DFT results

formula  space group  system  functional  result
Mg5HgS4Se2  P3m1  biaxial ε_∥ = -3%, (11-20) plane  DFT-PBEsol  onset of strong absorption (10 per μm) 3.256 eV; reflectance at 589 nm 17.90 %; refractive index at 589 nm 2.456; extinction coefficient at 589 nm 0.147; refractive index at 193 nm 2.226; extinction coefficient at 193 nm 1.769
YBO2Se  Cmc2_1  [010] axis strained uniaxially by -1.2%  DFT-r2SCAN  energy relative to the unstrained cell 0.688 meV/atom; uniaxial stress, positive in tension -0.803 GPa